Computed values

At the r²SCAN level, orthorhombic Ce3Ga2Ni2 [No. 57] shows an average Ce Bader charge of 1.12 e, an average Ni Bader charge of -0.84 e and an average Ga Bader charge of -0.84 e. At the r²SCAN + SOC level, trigonal FeLuO6Te [No. 163] shows a m_orb(Fe) for M ∥ [1 0 0.06] of 0.014 μB and a m_orb(Fe) for M ∥ [−0.19 0 1] of 0.014 μB. At the r²SCAN level, monoclinic Ca2PdPt2 [No. 15] shows a V_zz(Pt) of 26.8 ×10²¹ V/m² and an electric field gradient asymmetry η at the platinum nucleus of 0.83. At the r²SCAN level, FeSi-type osmium monosilicide shows an Os root mean square displacement (1D RMSD) at 0 K of 0.026 Å and a Si root mean square displacement (1D RMSD) at 0 K of 0.044 Å. According to r²SCAN, monoclinic C4GaV8 [No. 12] has a lowest volume plasmon energy E_p of 17.19 eV and a width of the photon-energy range with hyperbolic dispersion of 0.00 eV. At the r²SCAN+rVV10 level, tetragonal BaCFe [No. 129] shows a DOS at E_F of 0.55 per eV per atom and a bare electronic specific heat coefficient γ of 3.90 mJ/(mol K²). At the r²SCAN level, Ba8In [I4/mmm] shows an electric field gradient asymmetry η at the indium nucleus of 0.00. At the GW (G₀W₀@r²SCAN) level, monoclinic rhodium diarsenide (RhAs2) [No. 14] shows a theoretical band gap of 0.6 eV. Measurements on it find an optical gap of 1.15 eV (powder, 298 K, diffuse reflectance). At the r²SCAN level, orthorhombic Hf2IrZr [No. 63] shows a V_zz(Ir) of 36.2 ×10²¹ V/m², an electric field gradient asymmetry η at the iridium nucleus of 0.55, an Ir quadrupolar coupling constant C_Q (absolute value) of 713 MHz and a highest nuclear quadrupole resonance frequency of iridium of 374 MHz. According to r²SCAN, cubic CmPt2 [No. 227] has a V_zz(Pt) of -25.0 ×10²¹ V/m² and an electric field gradient asymmetry η at the platinum nucleus of 0.01. According to r²SCAN + SOC, Mn2Rh9Ir [P4/mmm] has a m_L(Mn) with spins along the c direction of 0.021 μB and a m_orb(Mn) for M ∥ [110] of 0.027 μB. At the r²SCAN level, tetragonal BInIrRh2 [No. 123] shows a V_zz(Rh) of -1.91 ×10²¹ V/m², an electric field gradient asymmetry η at the rhodium nucleus of 0.04, a V_zz(Ir) of -23.2 ×10²¹ V/m², an electric field gradient asymmetry η at the iridium nucleus of 0.00, an Ir quadrupolar coupling constant C_Q (absolute value) of 458 MHz and a highest nuclear quadrupole resonance frequency of iridium of 229 MHz. At the HSE06 + SOC level, BaCa2BiAs [P4mm] shows a σ/τ (undoped, 900 K) of 0.0011 ×10¹⁸ per Ω m s. At the r²SCAN level, cubic LaO6PtSr2 [No. 225] shows a magnetic Curie temperature of 128 K, a T_MF of 198 K, a Weiss temperature θ_W of 198 K, a magnon bandwidth of 153 meV, a spin-wave stiffness of 229 meV Å² and an A_ex of 0.59 pJ/m. At the r²SCAN + SOC level, tetragonal CuMnNb6 [No. 139] shows a m_L(Mn) with spins along the c direction of 0.006 μB and a m_orb(Mn) for M ∥ [1 −1 0] of -0.008 μB. At the r²SCAN level, monoclinic Mo2TaV6 [No. 12] shows an elastic stiffness C12 of 116 GPa. According to r²SCAN, Au-197 Mossbauer data on orthorhombic AuPtRhZr [No. 47] has a quadrupole splitting ΔE_Q of Au of -0.85 mm/s, a V_zz(Au) of -7.84 ×10²¹ V/m² and an electric field gradient asymmetry η at the gold nucleus of 0.34. According to r²SCAN, trigonal F6HgMgPb [No. 163] has a V_zz(Hg) of 13.2 ×10²¹ V/m², an electric field gradient asymmetry η at the mercury nucleus of 0.00, a Hg quadrupolar coupling constant C_Q (absolute value) of 124 MHz and a highest nuclear quadrupole resonance frequency of mercury of 61.9 MHz. At the r²SCAN with HSE06 band edges level, an O_{i} center in monoclinic Ge3Mg2O8 [No. 12] (Δμ at the growth limit of lowest defect ΔH_f) shows an energy of formation for net charge +2 with the electron chemical potential at the VBM of 0.81 eV. According to HSE06 + SOC, electrons in the conduction band of orthorhombic sodium tetrachlorogallate (NaGaCl4) [No. 19] has a thermopower at 900 K for a doping level of 1e+21 cm⁻³ of -41 μV K⁻¹. At the r²SCAN level, trigonal H6IrPbTl [No. 156] shows a V_zz(Pb) of 9.02 ×10²¹ V/m² and an electric field gradient asymmetry η at the lead nucleus of 0.00. According to r²SCAN, orthorhombic Ge3Pt2Y3 [No. 63] has a V_zz(Pt) of 21.2 ×10²¹ V/m² and an electric field gradient asymmetry η at the platinum nucleus of 0.32. According to r²SCAN with HSE06 band edges, a Ba_{i} center in orthorhombic BaF5Ga [No. 19] (Δμ at the growth limit of lowest defect ΔH_f) (remark: further charges may be stable) has a defect formation energy at mid-gap of 2.35 eV. According to r²SCAN + SOC, Mg3MnTe4 [P-4m2] has a m_L(Mn) with spins along the c direction of 0.025 μB and a Mn orbital moment for magnetization along the a axis of 0.025 μB.